DFT results

| formula | symmetry | case | theory | result |
|---|---|---|---|---|
| Fe4MoHf5 | P4/mmm | (110) face, film thickness 6.6 Å | DFT (PBEsol) | average DOS within approximately ±0.2 eV of the Fermi level 1.225 states/eV per atom; spin polarization P close to the Fermi level -31.08 %; maximum local spin moment 1.365 μB |
| Al2CoHf | - | thin (001)-oriented layer, ca. 13 Å thick, in the ordered crystal's own setting, outermost Al sites occupied by In | r2SCAN meta-GGA | average DOS within approximately ±0.2 eV of the Fermi level 0.407 states/eV per atom |